First-principles data

r2SCAN meta-GGA gives an O atom (bonded to 2 Ga and 1 Zn; 3.49 Å from the defect) at an O vacancy holding two H (charge +2; as one H on metal and a hydroxyl; the missing O was bonded to 2 In and 1 Ga; nearest metals Ga at 1.9 Å, In at 2.0 Å, In at 2.3 Å, Ga at 3.3 Å and Zn at 3.6 Å) in InGaZnO$_{4}$ (amorphous, quench rate = 3 K/ps) (remark: not checked against measurements; a learned potential made the glass; without the cell's charged background, about 0.2 eV higher per unit of positive charge; with the core hole its sign may differ) an initial-state O 1s binding-energy shift (relative to its element's mean in the defect-free film) of -0.14 eV and an initial-state O 1s binding-energy shift (relative to the same atom without the defect) of 0.05 eV.